intermetallic Sc6PdAu5 (Cmmm, No. 65) | r2SCAN | number of 3d electrons per scandium atom in filled states: 1.8 | Sc 3d-band center vs. E_F (occupied states): -2.44 eV | number of 4d electrons per palladium atom in filled states: 9.3 | Pd 4d-band center vs. E_F (occupied states): -3.37 eV | number of 5d electrons per gold atom in filled states: 9.6 | Au 5d-band center vs. E_F (occupied states): -5.27 eV
CoNiAs (P4/nmm) | r2SCAN | number of 3d electrons per cobalt atom in filled states: 7.9 | Co 3d-band center vs. E_F (occupied states): -1.99 eV | number of 3d electrons per nickel atom in filled states: 8.9 | Ni 3d-band center vs. E_F (occupied states): -2.36 eV | number of 4s electrons per arsenic atom in filled states: 1.6 | As 4s-band center vs. E_F (occupied states): -12.74 eV
intermetallic La2Ag6Ga3 (P-62m, No. 189) | r2SCAN | number of 4s electrons per gallium atom in filled states: 1.3 | Ga 4s-band center vs. E_F (occupied states): -6.48 eV | number of 4p electrons per gallium atom in filled states: 2.5 | Ga 4p-band center vs. E_F (occupied states): -2.27 eV
sodium palladium indium oxide Na2PdIn2O6 (C2/m, No. 12) | r2SCAN | number of 4d electrons per palladium atom in filled states: 7.9 | mean energy of the filled palladium 4d states measured from the valence band edge: -3.20 eV | number of 5s electrons per indium atom in filled states: 0.6 | mean energy of the filled indium 5s states measured from the valence band edge: -4.37 eV | number of 5p electrons per indium atom in filled states: 0.7 | mean energy of the filled indium 5p states measured from the valence band edge: -3.01 eV
Gd2GeAt2 (P-3m1, No. 164) | r2SCAN+rVV10 | number of 4p electrons per germanium atom in filled states: 3.3 | mean energy of the filled germanium 4p states measured from the valence band edge: -1.02 eV | number of 6p electrons per astatine atom in filled states: 5.2 | mean energy of the filled astatine 6p states measured from the valence band edge: -3.03 eV
intermetallic V3W (P4/mmm, No. 123) | r2SCAN | number of 3d electrons per vanadium atom in filled states: 3.9 | V 3d-band center vs. E_F (occupied states): -1.47 eV | number of 5d electrons per tungsten atom in filled states: 5.1 | W 5d-band center vs. E_F (occupied states): -2.22 eV
PbBiMnO6 (P-31c) | r2SCAN | number of 6p electrons per bismuth atom in filled states: 1.1 | Bi 6p-band center vs. E_F (occupied states): -5.05 eV | number of 3d electrons per manganese atom in filled states: 4.8 | Mn 3d-band center vs. E_F (occupied states): -3.87 eV | number of 2p electrons per oxygen atom in filled states: 4.9 | O 2p-band center vs. E_F (occupied states): -3.39 eV
intermetallic Ga5Al7 (C2/m, No. 12) | r2SCAN | number of 4s electrons per gallium atom in filled states: 1.2 | Ga 4s-band center vs. E_F (occupied states): -5.49 eV | number of 4p electrons per gallium atom in filled states: 2.0 | Ga 4p-band center vs. E_F (occupied states): -4.55 eV | number of 3p electrons per aluminum atom in filled states: 1.9 | Al 3p-band center vs. E_F (occupied states): -4.69 eV